Simulation summary

## 3C-SiC (F-43m), interstitial Li, charge +1, no free-carrier scattering, 1e20 defects/cm³
HSE06 (partly with r2SCAN force constants) + T-matrix and Boltzmann transport results
remark: the same calculation in r2SCAN missed its lab check on dopants that give free carriers; the defect's scattering is probably a little low
mean phonon-defect scattering rate from the force-constant change alone (2 THz): 0.034 ns⁻¹
mean phonon-defect scattering rate from the force-constant change alone (3 THz): 0.19 ns⁻¹
mean phonon-defect scattering rate from the force-constant change alone (4 THz): 0.67 ns⁻¹
mean phonon-defect scattering rate from the force-constant change alone (6 THz): 3.7 ns⁻¹
mean phonon-defect scattering rate from the force-constant change alone (8 THz): 17 ns⁻¹
mean phonon-defect scattering rate from the force-constant change alone (12 THz): 62 ns⁻¹

## zinc-blende GaAs (F-43m), I on As's site, charge +2, no free-carrier scattering, 1e20 defects/cm³
HSE06 (partly with r2SCAN force constants) + T-matrix and Boltzmann transport results
remark: the same calculation in r2SCAN missed its lab check on dopants that give free carriers; the defect's scattering is probably a little low
mean phonon-defect scattering rate from the force-constant change alone (0.5 THz): 0.041 ns⁻¹
mean phonon-defect scattering rate from the force-constant change alone (1 THz): 0.84 ns⁻¹
mean phonon-defect scattering rate from the force-constant change alone (1.5 THz): 8.6 ns⁻¹
mean phonon-defect scattering rate from the force-constant change alone (2 THz): 46 ns⁻¹
mean phonon-defect scattering rate from the force-constant change alone (3 THz): 35 ns⁻¹
mean phonon-defect scattering rate from the force-constant change alone (4 THz): 180 ns⁻¹

## cubic indium(III) phosphide (F4̄3m), Se_P center, N_defect = 1e20 cm^-3, charge state +1, free-carrier scattering omitted
r2SCAN + T-matrix and Boltzmann transport results
remark: this method missed its lab check on dopants that give free carriers; the defect's scattering is probably a little low
mean phonon-defect scattering rate from the force-constant change alone (0.5 THz): 0.0056 ns⁻¹
mean phonon-defect scattering rate from the force-constant change alone (1 THz): 0.19 ns⁻¹
mean phonon-defect scattering rate from the force-constant change alone (1.5 THz): 4.8 ns⁻¹
mean phonon-defect scattering rate from the force-constant change alone (2 THz): 18 ns⁻¹
mean phonon-defect scattering rate from the force-constant change alone (3 THz): 4.7 ns⁻¹

## monoclinic gallium(III) oxide, C_O center, 1×10²⁰ cm⁻³ neutral defects, C relaxed away from the ideal threefold O position shared by two Ga-centered tetrahedra
HSE06 (partly with r2SCAN force constants) + T-matrix and Boltzmann transport results
remark: the same calculation in r2SCAN missed its lab check
mean phonon-defect scattering rate from the force-constant change alone (1.5 THz): 1.1 ns⁻¹
mean phonon-defect scattering rate from the force-constant change alone (2 THz): 6.3 ns⁻¹
mean phonon-defect scattering rate from the force-constant change alone (3 THz): 16 ns⁻¹
mean phonon-defect scattering rate from the force-constant change alone (4 THz): 69 ns⁻¹
mean phonon-defect scattering rate from the force-constant change alone (6 THz): 82 ns⁻¹

## wurtzite zinc(II) oxide, Ca_Zn center, neutral, defect concentration 1 × 10²⁰ cm⁻³
HSE06 (partly with r2SCAN force constants) + T-matrix and Boltzmann transport results
remark: the same calculation in r2SCAN missed its lab check
mean phonon-defect scattering rate from the force-constant change alone (1.5 THz): 3.5 ns⁻¹
mean phonon-defect scattering rate from the force-constant change alone (2 THz): 18 ns⁻¹
mean phonon-defect scattering rate from the force-constant change alone (3 THz): 37 ns⁻¹
mean phonon-defect scattering rate from the force-constant change alone (4 THz): 15 ns⁻¹

## magnesia (Fm3̄m), Co_Mg center, N_defect = 1e20 cm^-3, charge state +1, free-carrier scattering omitted
PBEsol (partly with r2SCAN force constants) + T-matrix and Boltzmann transport results
remark: the same calculation in r2SCAN missed its lab check on dopants that give free carriers; the defect's scattering is probably a little low
mean phonon-defect scattering rate from the force-constant change alone (2 THz): 0.010 ns⁻¹
mean phonon-defect scattering rate from the force-constant change alone (3 THz): 0.092 ns⁻¹
mean phonon-defect scattering rate from the force-constant change alone (4 THz): 0.62 ns⁻¹
mean phonon-defect scattering rate from the force-constant change alone (6 THz): 12 ns⁻¹
mean phonon-defect scattering rate from the force-constant change alone (8 THz): 60 ns⁻¹
mean phonon-defect scattering rate from the force-constant change alone (12 THz): 89 ns⁻¹

## wurtzite AlN (P63mc), Br on N's site, charge +2, no free-carrier scattering, 1e20 defects/cm³
PBEsol (partly with r2SCAN force constants) + T-matrix and Boltzmann transport results
remark: the same calculation in r2SCAN missed its lab check on dopants that give free carriers; the defect's scattering is probably a little low
mean phonon-defect scattering rate from the force-constant change alone (2 THz): 0.26 ns⁻¹
mean phonon-defect scattering rate from the force-constant change alone (3 THz): 1.7 ns⁻¹
mean phonon-defect scattering rate from the force-constant change alone (4 THz): 7.9 ns⁻¹
mean phonon-defect scattering rate from the force-constant change alone (6 THz): 170 ns⁻¹
mean phonon-defect scattering rate from the force-constant change alone (8 THz): 150 ns⁻¹
mean phonon-defect scattering rate from the force-constant change alone (12 THz): 130 ns⁻¹

## ZnInGaO4 (R3m), Sn on Zn's site, ordered model, charge +2, no free-carrier scattering, 1e20 defects/cm³
HSE06 (partly with r2SCAN force constants) + T-matrix and Boltzmann transport results
remark: the same calculation in r2SCAN missed its lab check on dopants that give free carriers; the defect's scattering is probably a little low; the real, disordered material conducts heat much less well
mean phonon-defect scattering rate from the force-constant change alone (0.5 THz): 0.012 ns⁻¹
mean phonon-defect scattering rate from the force-constant change alone (1 THz): 0.18 ns⁻¹
mean phonon-defect scattering rate from the force-constant change alone (1.5 THz): 1.1 ns⁻¹
mean phonon-defect scattering rate from the force-constant change alone (2 THz): 6.8 ns⁻¹
mean phonon-defect scattering rate from the force-constant change alone (3 THz): 39 ns⁻¹
mean phonon-defect scattering rate from the force-constant change alone (4 THz): 30 ns⁻¹

## wurtzite gallium(III) nitride (P6₃mc), Oᵢ center, neutral, defect concentration 1 × 10²⁰ cm⁻³
r2SCAN + T-matrix and Boltzmann transport results
remark: this method missed its lab check; rough, as an atom is too loosely held to be harmonic
mean phonon-defect scattering rate from the force-constant change alone (1 THz): 0.53 ns⁻¹
mean phonon-defect scattering rate from the force-constant change alone (1.5 THz): 3.6 ns⁻¹
mean phonon-defect scattering rate from the force-constant change alone (2 THz): 18 ns⁻¹
mean phonon-defect scattering rate from the force-constant change alone (3 THz): 94 ns⁻¹
mean phonon-defect scattering rate from the force-constant change alone (4 THz): 57 ns⁻¹
mean phonon-defect scattering rate from the force-constant change alone (6 THz): 32 ns⁻¹

## cubic diamond (carbon), Na_C center, charge state +1, 2 unpaired electrons, free-carrier scattering neglected, defect concentration 1 × 10²⁰ cm⁻³
r2SCAN + T-matrix and Boltzmann transport results
remark: this method missed its lab check on dopants that give free carriers; leaves out scattering by the defect's spin or reorientation; rough, as its spin state depends on the k-points
mean phonon-defect scattering rate from the force-constant change alone (4 THz): 2.3 ns⁻¹
mean phonon-defect scattering rate from the force-constant change alone (6 THz): 34 ns⁻¹
mean phonon-defect scattering rate from the force-constant change alone (8 THz): 680 ns⁻¹
mean phonon-defect scattering rate from the force-constant change alone (12 THz): 70 ns⁻¹
mean phonon-defect scattering rate from the force-constant change alone (16 THz): 140 ns⁻¹
mean phonon-defect scattering rate from the force-constant change alone (24 THz): 120 ns⁻¹

## c-boron nitride, As_N center, neutral, defect concentration 1 × 10²⁰ cm⁻³
r2SCAN + T-matrix and Boltzmann transport results
remark: this method missed its lab check
mean phonon-defect scattering rate from the force-constant change alone (3 THz): 0.022 ns⁻¹
mean phonon-defect scattering rate from the force-constant change alone (4 THz): 0.071 ns⁻¹
mean phonon-defect scattering rate from the force-constant change alone (6 THz): 0.42 ns⁻¹
mean phonon-defect scattering rate from the force-constant change alone (8 THz): 1.6 ns⁻¹
mean phonon-defect scattering rate from the force-constant change alone (12 THz): 11 ns⁻¹
mean phonon-defect scattering rate from the force-constant change alone (16 THz): 62 ns⁻¹

## bixbyite indium(III) oxide (Ia3̄), Al_In center, indium site of S₆ point symmetry, uncharged, [defect] = 1 × 10²⁶ m⁻³
HSE06 (partly with r2SCAN force constants) + T-matrix and Boltzmann transport results
remark: the same calculation in r2SCAN missed its lab check
mean phonon-defect scattering rate from the force-constant change alone (0.5 THz): 0.0038 ns⁻¹
mean phonon-defect scattering rate from the force-constant change alone (1 THz): 0.059 ns⁻¹
mean phonon-defect scattering rate from the force-constant change alone (1.5 THz): 0.33 ns⁻¹
mean phonon-defect scattering rate from the force-constant change alone (2 THz): 1.2 ns⁻¹
mean phonon-defect scattering rate from the force-constant change alone (3 THz): 13 ns⁻¹
mean phonon-defect scattering rate from the force-constant change alone (4 THz): 18 ns⁻¹

## zinc-blende boron arsenide, F_As center, q = +1, spin 1/2, with off-center relaxation of F, defects at 1×10²⁶ m⁻³, phonon-electron scattering omitted
HSE06 (partly with r2SCAN force constants) + T-matrix and Boltzmann transport results
remark: the same calculation in r2SCAN missed its lab check on dopants that give free carriers; leaves out scattering by the defect's spin or reorientation; from a small supercell, whose images affect the defect strongly
mean phonon-defect scattering rate from the force-constant change alone (1.5 THz): 4.1 ns⁻¹
mean phonon-defect scattering rate from the force-constant change alone (2 THz): 310 ns⁻¹
mean phonon-defect scattering rate from the force-constant change alone (3 THz): 35 ns⁻¹
mean phonon-defect scattering rate from the force-constant change alone (4 THz): 120 ns⁻¹
mean phonon-defect scattering rate from the force-constant change alone (6 THz): 93 ns⁻¹
mean phonon-defect scattering rate from the force-constant change alone (8 THz): 96 ns⁻¹

## diamond cubic Si (Fd-3m), Re on Si's site, charge -1, no free-carrier scattering, 1e20 defects/cm³
r2SCAN + T-matrix and Boltzmann transport results
remark: this method missed its lab check on dopants that give free carriers
mean phonon-defect scattering rate from the force-constant change alone (1 THz): 0.027 ns⁻¹
mean phonon-defect scattering rate from the force-constant change alone (1.5 THz): 0.14 ns⁻¹
mean phonon-defect scattering rate from the force-constant change alone (2 THz): 0.50 ns⁻¹
mean phonon-defect scattering rate from the force-constant change alone (3 THz): 5.4 ns⁻¹
mean phonon-defect scattering rate from the force-constant change alone (4 THz): 51 ns⁻¹
mean phonon-defect scattering rate from the force-constant change alone (6 THz): 41 ns⁻¹

## β-silicon nitride, In_Si center, defect charge -3, off-center In resembling an interstitial next to a vacancy, scattering by free carriers excluded, 1e20 defects per cm³
PBEsol (partly with r2SCAN force constants) + T-matrix and Boltzmann transport results
remark: the same calculation in r2SCAN missed its lab check on dopants that give free carriers; the defect's scattering is probably a little low; this method makes the pure crystal's conductivity far too high
mean phonon-defect scattering rate from the force-constant change alone (2 THz): 1.3 ns⁻¹
mean phonon-defect scattering rate from the force-constant change alone (3 THz): 16 ns⁻¹
mean phonon-defect scattering rate from the force-constant change alone (4 THz): 34 ns⁻¹
mean phonon-defect scattering rate from the force-constant change alone (6 THz): 160 ns⁻¹
mean phonon-defect scattering rate from the force-constant change alone (8 THz): 220 ns⁻¹
mean phonon-defect scattering rate from the force-constant change alone (12 THz): 210 ns⁻¹

## zinc-blende indium(III) arsenide (F4̄3m), Hf_In center, N_defect = 1e20 cm^-3, charge state +1, free-carrier scattering omitted
r2SCAN + T-matrix and Boltzmann transport results
remark: this method missed its lab check on dopants that give free carriers; the defect's scattering is probably a little low; the host's gap nearly or wholly closes in this functional
mean phonon-defect scattering rate from the force-constant change alone (0.5 THz): 0.091 ns⁻¹
mean phonon-defect scattering rate from the force-constant change alone (1 THz): 3.2 ns⁻¹
mean phonon-defect scattering rate from the force-constant change alone (1.5 THz): 27 ns⁻¹
mean phonon-defect scattering rate from the force-constant change alone (2 THz): 43 ns⁻¹